According to r²SCAN, tetragonal TiTa₂Si₂ (P4/mbm) has a volume of 15 A^3/atom.
According to HSE06+D3(BJ), SOBr2 (P21/m) has a volume of 27 A^3/atom.